With rev-vdW-DF2//r2SCAN+rVV10, we obtain for the reaction Mo(C6H6)2 → C12H11Mo* + H* (by C-H scission) on bare Pt(111) surface (in-plane cell area 1.07 nm²) (remark: not checked against measurements; its electronic state is in doubt) a reaction energy to the adsorbed products relative to the separated reactants (annealed surface) of -2.56 eV.
With rev-vdW-DF2 on r2SCAN+rVV10 geometries, we obtain for the reaction Si-N + HF → Si-F + H-N of one molecule with one Si-N bond in Si₄₀O₄₀N₁₈C₁₀H₁₄ model of amorphous SiOCN with 11 at.% hydrogen (minimum over the sampled bonds of this type) (remark: the same calculation in r2SCAN+rVV10 missed its lab check on reaction energies; the glass is a bond-switching model) an energy change on reaction, starting from the free gas and the gas-free glass (negative when favoured) of -1.43 eV.
With rev-vdW-DF2, we obtain for the reaction CH2CCHCCH2* → CH2CCHCCH* + H* on Al/Rh-terminated RhAl(110) (remark: not checked against measurements) a reaction energy at infinite separation of the adsorbed species of 0.21 eV.
With rev-vdW-DF2 on r2SCAN+rVV10 geometries, we obtain for the reaction Si-O + H2S → Si-SH + H-O of one molecule with one Si-O bond in organosilicate glass (SiCOH) with two methyl groups to three Si (modelled as Si27C18O45H54) (at one 1.63 Å bond picked for a low transition state, with the attacked Si bonded to 3 O and 1 C, and the leaving O to 2 Si at an angle of 140° to the bond) (remark: the same calculation in r2SCAN+rVV10 missed its lab check on reaction energies; the glass is a bond-switching model) an energy change on reaction, starting from the free gas and the gas-free glass (negative when favoured) of 0.15 eV.
With r2SCAN+rVV10, we obtain for the etch step *NbF2 + *F → NbF3(g) (the Nb is an adatom, and takes F from the terrace) on Nb(110) with 0.8 F per nm² on its terrace (1.23 nm² cell) (remark: not checked against measurements) a reaction energy with the adsorbed products as the final state of 0.63 eV.
Calculations on the reaction hfac* + HCOOH* → Hhfac* + HCOO* on Ir(211) (Hhfac: hexafluoroacetylacetone (enol), hfac: hexafluoroacetylacetonate) with RPBE//rev-vdW-DF2 (remark: not checked against measurements) yield a reaction energy at infinite separation of the adsorbed species of -0.58 eV.
Calculations on the reaction O-H* + Ru(EtCp)2 → O-Ru(EtCp)* + EtCpH (Ru(EtCp)2 = bis(ethylcyclopentadienyl)ruthenium) at a full inhibitor layer of bis(dimethylamino)dimethylsilane (bound by SiMe2(NMe2)2 + H* → SiC4H12N* + C2H7N; 1.7 per nm²) on amorphous HfO2 with 6.7 OH per nm² (1.19 nm² cell) with rev-vdW-DF2//r2SCAN+rVV10 (remark: not checked against measurements; a surface atom is drawn up, over an unknown barrier; one patch of a glass that a learned potential made; the separated products may be too high) yield an overall energy change of reaction from isolated reactants to isolated products of 3.12 eV.
With rev-vdW-DF2, we obtain for the reaction Ta(N(CH3)2)N* → TaN* + N(CH3)2* on N-terminated ε-TaN(10-11) (remark: this method puts whole depositions too far uphill) a reaction energy at infinite separation of the adsorbed species of 0.16 eV.
Calculations on the reaction PH2(tBu) → C4H10P* + H* (by P-H scission, with the H going to the surface's O, opening one of the surface's Si-O bonds; PH2(tBu) = (tert-butyl)phosphine) on dried amorphous SiO2, with strained, exposed Si and 1.4 free OH per nm² (1.45 nm² cell) with ωB97M-V//r2SCAN+rVV10 (remark: not checked against measurements; one patch of a glass that a learned potential made; the slab has a lower form) yield a reaction energy with the products still adsorbed, referenced to the separated reactants of -1.33 eV.
Calculations on the etch step CH3F(g) → CH3 (on 3 Mo) + F (on 3 Mo) (CH3F breaking its C-F bond) on bare Mo(110) surface (1.12 nm² slab cell) with RPBE//r2SCAN+rVV10 (remark: not checked against measurements) yield a reaction energy relative to the separated reactants of -1.76 eV.
With rev-vdW-DF2//r2SCAN+rVV10, we obtain for the reaction SiHCl* → Si* + HCl(g) (elimination from an adsorbed fragment; the group's Cl leaves with one of its own H atoms) bridging the two atoms of one dimer (Ge and Ge) on otherwise clean silicon (001)-(2×1) surface whose top atomic layer is germanium (in-plane supercell area 2.36 nm²) (remark: not checked against measurements) an overall reaction energy, products separated of 1.99 eV, a ΔE(ads. products), pre-desorption reaction energy of 1.66 eV and a product desorption energy of 0.33 eV.
With r2SCAN+rVV10//rev-vdW-DF2, we obtain for CH₂NCH(ads) → CH₂N(ads) + CH(ads) on TaSi₂(101̄2) with Si termination (remark: not checked against measurements; the surface itself rearranges) a reaction energy at infinite separation of the adsorbed species of -0.76 eV.
With r2SCAN+rVV10//rev-vdW-DF2, we obtain for cyclo[CH(O)CH₂CH₂CHCHCH₂CH₂CH]_ad + O_ad → cyclo[CCH₂CH₂CH(O)CHCH₂CH₂CH]_ad + OH_ad on the (211) surface of Rh (remark: not checked against measurements; the slab's lower magnetic state isn't used) a reaction energy at infinite separation of the adsorbed species of -0.36 eV.
Calculations on the elementary step CH₃* + * → CH₂* + H* on Ru(101̄5) with optB88-vdW//rev-vdW-DF2 (remark: not checked against measurements) yield a reaction energy at infinite separation of the adsorbed species of 0.00 eV.
Calculations on the reaction Ti(N(CH3)2)* → Ti(CH3NCH2)* + H* on Si-terminated C49-TiSi2(021) (axes a < c < b) with r2SCAN+rVV10//rev-vdW-DF2 (remark: this method puts whole depositions too far uphill) yield a reaction energy at infinite separation of the adsorbed species of 0.11 eV.
Calculations on the reaction CH3N* → CH3* + N* on Al-terminated RuAl(100) with r2SCAN+rVV10//rev-vdW-DF2 (remark: not checked against measurements) yield a reaction energy at infinite separation of the adsorbed species of -0.21 eV.
With optB88-vdW//rev-vdW-DF2, we obtain for the dissociation of adsorbed Al(CH₃)F₂ into adsorbed Al(CH₃)F and F on the Al/Ni-terminated NiAl(110) surface (remark: this method puts whole depositions too far uphill) a reaction energy at infinite separation of the adsorbed species of 0.73 eV.
Calculations on the reaction butanal → C4H8O* (in which its C bonds to the surface's N) on bare TiN(100) (1.16 nm² cell) with r2SCAN+rVV10 (remark: not checked against measurements) yield a reaction energy with the products still adsorbed, referenced to the separated reactants of -1.20 eV.
With PBE0-D3(BJ) on r2SCAN+rVV10 geometries, we obtain for the reaction Si-CH3 + HCl → Si-Cl + CH4 of one molecule with one Si-CH3 bond in organosilica glass (SiCOH) with Si:CH3 = 3:1 (model composition Si₃₀C₁₀O₅₅H₃₀) (attack at the Si of one SiO3C1 unit, 1.84 Å bond picked for low saddle-point energy, leaving C attached to 3 H and 1 Si at 110°, 111° and 112° to this bond) (remark: the same calculation in r2SCAN+rVV10 missed its lab check on reaction energies; the glass is a bond-switching model) a reaction energy ΔE (from the isolated molecule and bare glass, byproduct released as gas, negative if favorable) of -0.97 eV.
Calculations on SiHF₃(ads) → SiHF₂(ads) + F(ads) on Ni-terminated δ-Ni₂Si(100) (axes b < a < c) with RPBE//rev-vdW-DF2 (remark: not checked against measurements) yield a reaction energy at infinite separation of the adsorbed species of 0.17 eV.
Calculations on the dissociation Al(C₂H₅)₂(acac)* → Al(C₂H₅)₂* + acac* on the Al/Co-terminated CoAl(110) surface (acac: acetylacetonate) with optB88-vdW//rev-vdW-DF2 (remark: this method puts whole depositions too far uphill; the program warned about an electronic state) yield a reaction energy at infinite separation of the adsorbed species of 0.56 eV.
Calculations on the reaction AlHCl2* → AlHCl* + Cl* on Ni(111) with optB88-vdW//rev-vdW-DF2 (remark: this method puts whole depositions too far uphill) yield a reaction energy at infinite separation of the adsorbed species of -0.15 eV.
Calculations on the reaction IrH(PF3)3* → Ir(PF3)3* + H* on Si-terminated IrSi(011) (axes b < a < c) with rev-vdW-DF2 (remark: this method puts whole depositions too far uphill) yield a reaction energy at infinite separation of the adsorbed species of -0.40 eV.
Calculations on the reaction Ru(EtCp)2 → C14H17Ru* + H* (by C-H scission; Ru(EtCp)2 = bis(ethylcyclopentadienyl)ruthenium) at a full inhibitor layer of butylamine (bound by BuNH2 → C4H10N* + ½ H2; 6.1 per nm²), less one molecule per cell, on bare Cu(111) surface (in-plane cell area 1.48 nm²) with rev-vdW-DF2//r2SCAN+rVV10 (remark: not checked against measurements) yield a reaction energy with the products still adsorbed, referenced to the separated reactants of 1.46 eV.